Heusler-type Mn3Si, -0.5% uniaxial strain along [111] by LDA -> net magnetic moment μ 0.36 Bohr magnetons per atom
tetragonal Fe4CoNi15 in P4/mmm by HISS -> net magnetic moment μ 1.38 Bohr magnetons per atom
rhombohedral CoTiCl6 in R-3 by TASK -> net magnetic moment μ 0.38 Bohr magnetons per atom
Co2NiIr2Al5 in P1, Cm order by PBEsol -> net magnetic moment μ 0.09 Bohr magnetons per atom
tetragonal Ti2Cu4Ni2B in I4/mmm, on the lattice of Ti2Rh4Ni2B by r²SCAN -> net magnetic moment μ 0.38 Bohr magnetons per atom
monoclinic MnFe5CoGe in Pm by PBEsol -> net magnetic moment μ 1.76 Bohr magnetons per atom
hexagonal Co4PtNi in P-6m2 by PBEsol -> net magnetic moment μ 1.30 Bohr magnetons per atom
MgFeIr in Imma, spins parallel by r²SCAN -> net magnetic moment μ 0.92 Bohr magnetons per atom
FePb4 in P4/mcc by HSE06 -> net magnetic moment μ 0.55 Bohr magnetons per atom
cubic Cr2AgS4 in Fd-3m, spins parallel by mBEEF -> net magnetic moment μ 0.75 Bohr magnetons per atom
Fe2Au5Si in Pbam by BEEF-vdW (remark: not the ground state) -> net magnetic moment μ 0.76 Bohr magnetons per atom
Ba4ZrTaRu2O12 in R-3m by r²SCAN -> net magnetic moment μ 0.15 Bohr magnetons per atom
orthorhombic CoIrAg14 in Cmmm by MN15-L -> net magnetic moment μ 0.11 Bohr magnetons per atom
NbMoNi2Co4 in Cmmm by r²SCAN -> net magnetic moment μ 0.13 Bohr magnetons per atom
cubic HfZr3Co4Pt4In4 in P-43m, spins tetrahedral by PBEsol -> net magnetic moment μ 0.00 Bohr magnetons per atom
Ba3FeSn2O9 in P-3m1, at 5 GPa by r²SCAN -> net magnetic moment μ 0.27 Bohr magnetons per atom
orthorhombic CoIrAgCu in Pmm2 by rMS-RPBEl -> net magnetic moment μ 0.58 Bohr magnetons per atom
monoclinic CaCoF5 in C2/m, -3% biaxial strain in the (001) plane, other dimensions held by PBEsol (remark: doubtful: the cell isn't fully relaxed) -> net magnetic moment μ 0.00 Bohr magnetons per atom
UAg2 in Cmcm by rVV10 -> net magnetic moment μ 1.05 Bohr magnetons per atom
orthorhombic Sr2NiTeO6 in Immm, spins 120° spiral by PBEsol+U -> net magnetic moment μ 0.00 Bohr magnetons per atom
Co3CuN in Pm-3m by rSCAN -> net magnetic moment μ 0.99 Bohr magnetons per atom
CrPt4 in I4/m by revTPSS (remark: not the ground state) -> net magnetic moment μ 0.52 Bohr magnetons per atom
EuCa6 in R-3, +2.4% biaxial strain in the (0001) plane by PBEsol -> net magnetic moment μ 1.10 Bohr magnetons per atom
orthorhombic FeWO4Cl in Pmmn, spins parallel by rev-vdW-DF2 -> net magnetic moment μ 0.71 Bohr magnetons per atom